Simulation summary

RPBE gives Ga at the Mo/β-Si3N4 coincidence phase boundary, (110) plane of Mo against (0001) plane of β-Si3N4 (1.05 nm² of interface per solute atom, surface cell ratio 15:2, relative rotation 19.5°, residual Si3N4 strain 3.6% / 1.5%) (remark: the same calculation in r2SCAN missed its lab check; an idealized interface, with no sites tried inside the Si3N4; the fracture surfaces are metastable; the parted face has a broken bond, near which the guest sits; includes a transfer of charge that parted faces wouldn't have) a Rice-Wang change in work of separation per solute atom, solute on the Si3N4 fracture surface (negative if embrittling) of -1.10 eV.
RPBE gives Ta substituting for Si at the Σ5 (310)[001] symmetric tilt grain boundary in fluorite CoSi2 (one solute atom per 0.89 nm²) (remark: not checked against measurements; the fracture surfaces are metastable; the host has moments that may be an artifact) a Rice-Wang change in work of separation per solute atom, solute at its most stable site on either fracture surface (negative if embrittling) of -0.37 eV.
RPBE+D4 predicts that substitutional C_Si at the coincidence-site interface of C54-structure TiSi2(001) with a graphene bilayer (one solute atom per 0.59 nm² of interface, 1:4 surface-cell coincidence, in-plane rotation of 0.1°, in-plane strains of -2.8% and -3.4% in the graphene, a the shortest and c the longest lattice vector) (remark: the same calculation in r2SCAN missed its lab check; an idealized interface, with no sites tried inside the graphene; the fracture surfaces are metastable) has a Rice-Wang change in work of separation per solute atom, solute on the TiSi2 fracture surface (negative if embrittling) of -0.70 eV.
r²SCAN predicts that substitution of Si by Ni at the coincidence interface formed by the Si-terminated (111) surface of CoSi2 and the (0001) surface of β-Si3N4 (0.49 nm² of interface per solute atom, surface cell ratio 4:1, relative rotation 0°, residual Si3N4 strain -1.2% / -1.2%) (remark: this method missed its lab check; an idealized interface, with no sites tried inside the Si3N4; depends on the coverage, as the cell is narrow; the fracture surfaces are metastable) has a Rice-Wang change in work of separation per solute atom, solute on the CoSi2 fracture surface (negative if embrittling) of -0.51 eV and a segregation-induced change in W_sep per unit area (solute staying on the CoSi2 fracture surface) of -0.17 J m⁻².
GGA-PBEsol predicts that Ti substituting for Ni at the coincidence interface of NiAl(110) with Si-terminated 3C-SiC(111) (one solute atom per 1.16 nm², matched at 10:14 surface cells, rotated by 10.9°, SiC strained by 1.4% and -0.6%) (remark: the same calculation in r2SCAN missed its lab check; an idealized interface, with no sites tried inside the SiC; includes a transfer of charge that parted faces wouldn't have) has a Rice-Wang change in work of separation per solute atom, solute on the SiC fracture surface (negative if embrittling) of 1.23 eV.
r²SCAN gives Zr at the metal/ceramic-type coincidence boundary joining Ir(111) to the Si-terminated (111) face of 3C-SiC (0.77 nm² of interface per solute atom, surface cell ratio 4:3, relative rotation 30°, residual SiC strain 1.9% / 1.9%) (remark: this method missed its lab check; an idealized interface, with no sites tried inside the SiC; the conductor would break within itself first) a Rice-Wang change in work of separation per solute atom, solute on the Ir fracture surface (negative if embrittling) of 0.27 eV and a ΔW_sep per unit area, solute staying with the Ir slab on separation of 0.06 J m⁻².
GGA-PBEsol predicts that solute Ga at a Σ = 3 (110) twist boundary in BCC Mo (area per solute atom of 0.84 nm²) (remark: only its sign in r2SCAN was checked against measurements) has a Rice-Wang change in work of separation per solute atom, solute at its most stable site on either fracture surface (negative if embrittling) of -1.11 eV.
RPBE gives H impurity at the Σ5 (310)[001] symmetric tilt grain boundary in face-centered cubic Al (area per solute atom of 1.01 nm²) (remark: only its sign in r2SCAN was checked against measurements) a Rice-Wang change in work of separation per solute atom, solute at its most stable site on either fracture surface (negative if embrittling) of -0.57 eV.
GGA-PBEsol predicts that Co substituting for W at the (211) twin boundary in C11b WSi2 (area per solute atom of 0.85 nm²) (remark: not checked against measurements) has a Rice-Wang change in work of separation per solute atom, solute at its most stable site on either fracture surface (negative if embrittling) of -1.53 eV.
r²SCAN predicts that V solute at the (11-21)[1-100] symmetrical tilt grain boundary in hcp Ru (area per solute atom of 0.84 nm²) (remark: only its sign was checked against measurements; the host has moments that may be an artifact) has a Rice-Wang change in work of separation per solute atom, solute at its most stable site on either fracture surface (negative if embrittling) of -0.03 eV and a change in work of separation per area, solute in the most favourable surface site on either side of the fracture of -0.01 J m⁻².
GGA-PBEsol gives W substituting for Si at the coincidence interface of Si-terminated CoSi2(111) with Ru(0001) (one solute atom per 0.86 nm², matched at 7:13 surface cells, rotated by 5.2°, Ru strained by 2% and 2%) (remark: the same calculation in r2SCAN missed its lab check; an idealized interface, with no sites tried inside the Ru; the conductor would break within itself first) a Rice-Wang change in work of separation per solute atom, solute on the Ru fracture surface (negative if embrittling) of 2.73 eV.
GGA-PBEsol gives Sb at the Cu(111)/Ru(0001) coincidence interface (solute coverage 1 atom per 0.72 nm², 13:12 coincidence cell, 16.1° rotation, Ru strained -2.7% and -2.7%) (remark: the same calculation in r2SCAN missed its lab check; an idealized interface, with no sites tried inside the Ru; the conductor would break within itself first) a Rice-Wang change in work of separation per solute atom, solute on the Ru fracture surface (negative if embrittling) of -1.75 eV.